amorphous GeS2, reaction S-S + HCl → S-Cl + H-S of one molecule with one S-S bond, at one 2.06 Å bond picked as typical, with the attacked S bonded to 1 S and 1 Ge, and the leaving S to 1 S and 1 Ge at an angle of 94° to the bond, at the transition state by r2SCAN+rVV10 (remark: a learned potential made the glass) -> imaginary wavenumber with the rest of the glass held still 74 cm-1, distance from the attacked S to the leaving S 2.13 Å, distance from the attacked S to the molecule's Cl 2.50 Å, distance from the molecule's Cl to the transferred H 3.67 Å, distance from the leaving S to the transferred H 1.36 Å
borophosphosilicate glass (Si28B6P4O75, B:P:Si = 3:2:14), reaction P-O + H2S → P-SH + H-O of one molecule with one P-O bond, transition-state structure at a typical bond of length 1.57 Å, where the P under attack has 4 O neighbors and the departing O has 1 P and 1 Si, at 123° to the bond by r2SCAN+rVV10 (remark: the glass is a bond-switching model) -> imaginary wavenumber with the rest of the glass held still 864 cm-1, distance from the attacked P to the leaving O 1.87 Å, distance from the attacked P to the molecule's S 2.33 Å, distance from the molecule's S to the transferred H 1.49 Å, distance from the leaving O to the transferred H 1.36 Å